Calculated properties

## the reaction Pt(cyclo[CH2CH2CHCHCH2CHCHCH])* → Pt* + cyclo[CH2CH2CHCHCH2CHCHCH]* on Pt(111)
rev-vdW-DF2 results
remark: the saddle has no imaginary mode on a rigid slab; the barrier may be too low, as DFT didn't follow the whole path; the barrier may be far too high, as the path may not begin at the reactant's lowest pose; DFT didn't follow the whole path
d(Pt–C) at the transition state for the bond being cleaved: 2.69 Å
Bader charge on the adsorbate in the transition state (net): 0.15 e
E_ZPE(TS) − E_ZPE(IS): -0.03 eV